DFT results

P on Si's site near Si on Ni's site in orthorhombic nickel silicide NiSi [Pnma] was studied in r2SCAN meta-GGA, where its relaxation volume V_rel calculated with a supercell of 192 lattice sites equals 6.2 Å^3, its minimum interatomic distance between the defect atom and Ni equals 2.19 Å and its net atomic charge of the P defect atom from Bader analysis equals -0.67 e. A niobium atom occupying a hafnium lattice site adjacent to a zirconium atom occupying a hafnium lattice site (Nb_Hf–Zr_Hf) in baddeleyite-type HfO2 (charge -1, spin 1, about C1 symmetry, nucleus: Nb with 7 O at 2.11 to 2.28 Å, part of the defect and with the most spin) was studied in PBEsol on HSE06 geometries (remark: transition-metal guests' couplings missed their lab check; much of the isotropic part may be the PAW potential's error; the PAW potential put a test molecule's isotropic part far off; the orbital term is left out, and may be large), where its A_iso(⁹³Nb) equals -135 MHz. Within r2SCAN meta-GGA, the complex of two magnesium atoms replacing two copper atoms in cubic Cu [Fm-3m] (supercell of 108 sites, pair distance 4.39 Å, ideal sites 4.37 Å apart, 2 shared host neighbours) (remark: this method missed its lab check on indium's pairs in Cu and Ag) is found to have a binding energy (positive for attraction) of 0.004 eV. the gas-phase ion-pair formation e⁻ + Co(acac)(C4H6) → Co(C4H6)⁺ + acac⁻ + e⁻ (acac: acetylacetonato, ligand: butadiene) was studied in PBE0-D3(BJ)//ωB97X-D3(BJ) (remark: not checked against measurements), where its reaction threshold energy from thermochemistry at 0 K equals 7.98 eV. Within DD-PBE0 on HSE06 geometries, a beryllium atom occupying an aluminum lattice site adjacent to an aluminum monovacancy (Be_Al–V_Al) in w-AlN (charge -1, spin 3/2, about Cs symmetry, nucleus: N with 1 Be at 1.76 Å and 2 Al at 1.87 Å, with the most spin) (remark: a state with opposed spins is lower; the ground state is unsure) is found to have an isotropic part of the nitrogen-14 hyperfine tensor of 8.17 MHz, a ¹⁴N anisotropic hyperfine constant b (A∥ = a + 2b) of 11.9 MHz, a ¹⁴N NQCC of 5.28 MHz and a Voronoi spin population of the atom of 0.787 electrons. cation-codoped polar orthorhombic HfO2 containing Y (6.25% of cation sites) and Ta (6.25% of cation sites) (Hf28Y2Ta2O64 SQS (one configuration), (001) film strained biaxially by +2%, collective polarization reversal with role reversal of polar and spacer layers) was studied in HSE06 on r2SCAN+rVV10 geometries, where its computed band gap (at the transition state) equals 5.5 eV. the reaction of NH2O⁻ with GeH2(GeH3)-H (a germanium cluster model) in water that breaks the Ge–H bond (3 extra explicit H2O, [etchant] = 1 M, associative pathway) was studied in PBE0-D3(BJ)/SMD//B3LYP-D4 (remark: this method missed its lab check; the change with temperature is unreliable; ωB97M-V's barriers for Ge and SiGe are far above those from measured etch rates), where its log10(k_Eyring/s⁻¹) per bond at 80 °C with 1 mol/L etchant equals -6.7. the aqueous cleavage of the Si-N bond of Si(OSiH3)(NH2)2-NHSiH3 (a cluster model of silicon oxynitride) by two HF (3 further explicit waters, etchant at 1 mol/L, its parts already together, associative path) was studied in LC-ωPBE-D3(BJ)/SMD//B3LYP-D4 (remark: this method missed its lab check; the change with temperature is unreliable; probably overstates the barrier, as another protonated group would leave first; another path, with a much lower barrier, may be taken instead; ωB97M-V's Si-N barriers are far below those from measured etch rates), where its log₁₀(k_TST/s⁻¹) per bond (80 °C, [preassociated etchant] = 1 M) equals 9.2. The reaction O-WF5* + H2O → O-WF4(OH)* + HF (co-reactant's ligand exchange; following O-H* + WF6 → O-WF5* + HF; the grafted W is bonded to one O of the surface) on hydroxylated α-Al2O3(0001), with 15.3 bridging OH per nm² (1.37 nm² cell) was studied in RPBE//r2SCAN+rVV10 (remark: not checked against measurements), where its adsorption energy E_ads of the reactant (negative = exothermic) equals -0.28 eV and its overall reaction energy at the most favourable site found (isolated reactants → isolated products) equals 0.20 eV. Within r2SCAN+rVV10 on r2SCAN geometries, Co_i in amorphous Y2Si2O7 (q = +2, midgap Fermi level, mean over the most stable site in each supercell) (remark: not checked against measurements; a learned potential made the glass) is found to have an insertion energy relative to bulk Co of 1.14 eV and a solution energy relative to a free Co atom of -3.75 eV. Within r2SCAN+rVV10//rev-vdW-DF2, Si2H6* → SiH3SiH2* + H* on Co/Si-terminated CoSi(100) with 1.3 iPr-amd per nm² (1.56 nm² cell, iPr-amd: N,N'-diisopropylacetamidinate) (remark: the same calculation in rev-vdW-DF2 missed its lab check on clean surfaces' barriers; it may split as it lands; the slab's lower magnetic state isn't used) is found to have an activation energy (E_a) relative to the adsorbed reactant state of 0.41 eV. A zirconium atom occupying a magnesium lattice site (Zr_Mg) in cubic magnesium oxide MgO [Fm-3m] (spin magnetic moments of 0 and 1 μB in charge states +2 and +1, respectively) was studied in HISS (remark: such values missed their lab check), where its vertical transition energy for radiative electron capture, initial charge state +2 equals 0.95 eV, its E_abs for electron photoemission to the conduction band from q = +1 (vertical) equals 3.66 eV, its vertical optical emission energy, defect to valence band, charge +1 before capture equals 4.15 eV and its Franck-Condon photoionization energy for hole release from charge +2 equals 6.86 eV. Within DD-PBE0 on HSE06 geometries, a tungsten atom occupying a hafnium lattice site (W_Hf) in ordered Hf0.5Zr0.5O2 [Pc] (polar orthorhombic phase, Hf and Zr in alternate (001) planes, charge +1, spin 1/2, about C1 symmetry, nucleus: Zr with 7 O at 2.03 to 2.28 Å, 3.49 Å from the atom with the most spin) (remark: hardly checked against measurements for such a metal; the isotropic part is numerically unsure by about 3 MHz; the isotropic part lacks core polarization) is found to have a ⁹¹Zr Fermi contact term A_iso of -8.55 MHz. Ir migration by the interstitial mechanism in TaN [P-6m2] was studied in RPBE on r2SCAN geometries (remark: not checked against measurements), where its E_m in the (001) plane equals 2.17 eV, its upper-bound activation energy for migration in three dimensions equals 3.70 eV and its solution energy at the highest saddle point, relative to bulk Ir equals 13.73 eV. Within TASK on r2SCAN+rVV10 geometries, a shorted MIM capacitor with a wurtzite Al0.67Sc0.33N(0001) dielectric and Mo(110) electrodes (8 cation planes thick, ordered alloy with zigzag chains of the rarer cation, bcc Mo strained to fit the film, single domain, with 1/3 O added for each outermost cation at its top interface, at the bottom electrode) (remark: the same calculation in r2SCAN+rVV10 missed its lab check; an interface reacted; includes any change in the interface's bonding) is found to have a change in electron barrier height on polarisation reversal (pointing away from the electrode minus towards it) of -0.47 eV. the reaction Ni(tmeda)Cl2* → Ni(CH3N(CH2)CH2CH2N(CH3)CH3)Cl2* + H* on Al/Ni-terminated NiAl(110) precovered with 21.9 Ni per nm² (1.64 nm² cell, tmeda: tetramethylethylenediamine) was studied in harmonic transition-state theory on rev-vdW-DF2 (remark: this method missed its lab check on clean surfaces' barriers; the program warned about an electronic state; an adsorbed state may be short-lived; may be too fast, as any rise to the separated fragments isn't counted), where its log₁₀ of the forward rate constant k_f (s⁻¹) at 200 °C equals 6.6, its log₁₀ of the forward rate constant k_f (s⁻¹) at 300 °C equals 7.7 and its log₁₀ of the forward rate constant k_f (s⁻¹) at 400 °C equals 8.4.